At the DFT-HSE06 level, an ultrathin sheet of Ge₂SnF₈ (C2/m, #12) (1L) shows a calculated smallest direct gap of 4.904 eV and a hole mass (harmonic mean over directions) of 2.425 m_e.
According to DFT-PBEsol, the (0 1 0) surface of ZnSnO₂ (Pm, #6) (8.5 Å thin film) has a calculated smallest direct gap of 1.339 eV.
According to HISS, the (0 0 1) surface of InP (indium phosphide) (P4₂/mnm, #136) (18.7 Å thin film) has a calculated smallest direct gap of 1.804 eV. As measured, bulk InP (cubic (-43m), F-43m) has a band gap of 1.35 eV.
According to HISS, the (0 1 0) surface of Na₃Sr₂CaSb₂Bi (Amm2, #38) (13.9 Å thin film) has a calculated smallest direct gap of 0.933 eV.